Computed values

alpha-Ga2O3 (space group R-3c), La dopant on a Ga site, charge-neutral defect, La displaced from the lattice site after relaxation
functional: r2SCAN
distance from La to O (the 3 nearest O among the neighbors of La and of its starting site): 2.20 Å
stretching force constant between La and O (the 3 nearest O among the neighbors of La and of its starting site): 11.1 eV/Å²
distance from La to O (the 4th to 6th nearest O among the neighbors of La and of its starting site): 2.53 Å
stretching force constant between La and O (the 4th to 6th nearest O among the neighbors of La and of its starting site): 2.1 eV/Å²